Pb₄SnSe₂Te₃ [Imm2] by PBEsol -> E_form -0.40 eV atom⁻¹
Sn2N2Se [P63/mmc] by AM05 (remark: doubtful: it includes the strain energy of another functional's geometry) -> E_form 0.25 eV atom⁻¹